Crystal & Space group & Case & Theory & Remark & Result & experiment \\
\hline
Au$_{2}$SbCl & #160 & - & GGA-PBE & - & enthalpy of formation 0.05 eV/atom & - \\
K$_{3}$W$_{4}$O$_{12}$ & #229 & ε_[001] = +2%, uniaxial & GGA-PBEsol & - & mass per unit volume 7.281 g cm⁻³; average nearest-neighbor distance ⟨d$_{NN}$⟩ 2.074 angstrom; distance from oxygen to the closest atom in its first coordination shell 1.938 angstrom; first-shell O bond distance (max.) 1.982 angstrom; average lateral strain -0.253 % & - \\
MgSnAs$_{2}$ & #160 & ε_[0001] = -1.5%, uniaxial & MACE-MPA-0 (machine-learned potential) & - & strain-induced change in total energy 0.930 meV/atom; σ (uniaxial, tension positive) -0.683 GPa & - \\
NbMo$_{2}$S$_{3}$Se$_{3}$ & #156 & - & LAK & doubtful: it includes the strain energy of another functional's geometry & enthalpy of formation -0.83 eV/atom & - \\
Ba$_{2}$TiPbO$_{6}$ & #123 & external pressure of 10 GPa & GGA-PBE & - & volume 13.7 Å3/atom & - \\
FeMn$_{3}$Zn$_{4}$ & #123 & (001) in-plane biaxial strain of +3%, no out-of-plane cell relaxation & GGA-PBEsol & - & net magnetic moment μ 1.38 μB/atom & - \\
ordered Cd$_{0.75}$Zn$_{0.25}$Te & #8 & (001) in-plane biaxial strain of +3%, no out-of-plane cell relaxation & GGA-PBEsol & - & calculated E$_{gap}$ 0.49 eV & - \\
LaFe$_{2}$Si$_{2}$ & #139 & - & r²SCAN & doubtful: it includes the strain energy of another functional's geometry & enthalpy of formation -0.43 eV/atom & - \\
Mg2Pb2TeSe3 & R3m & - & GGA-PBEsol & - & harmonic average of the effective mass of holes over crystal directions 0.594 m_0 & - \\
CuCo$_{2}$Ni & #25 & - & GGA-PBE & - & volume 11.2 Å3/atom & - \\
SnZnS$_{2}$ & #187 & external pressure of 1 GPa & rev-vdW-DF2 & - & volume 26.1 Å3/atom & - \\
CoNiAl$_{2}$ & #123 & external pressure of 4 GPa & MACE-MPA-0 (machine-learned potential) & - & volume 11.6 Å3/atom & - \\
MgSc$_{2}$HfO$_{6}$ & #44 & - & SevenNet-l3i5+D3(BJ) (machine-learned potential) & - & volume 11.9 Å3/atom & - \\
cubic perovskite BaMoO$_{3}$ & #221 & (110) in-plane biaxial strain of +2% & PBE+SOC & - & density of states within about 0.2 eV of the Fermi energy 0.391 states/eV per atom & - \\
CoRh & #123 & - & GGA-PBE & - & length of lattice vector a 2.659 angstrom; c lattice constant 10.71 angstrom; mass per unit volume 10.64 g cm⁻³; average nearest-neighbor distance ⟨d$_{NN}$⟩ 2.548 angstrom; distance from rhodium to the closest atom in its first coordination shell 2.614 angstrom; first-shell Rh bond distance (max.) 2.705 angstrom & - \\
TaAl & #221 & - & GGA-PBEsol & - & enthalpy of formation 0.09 eV/atom & TaAl (phase not stated): formation enthalpy -19.2 kcal/mol (298 K) \\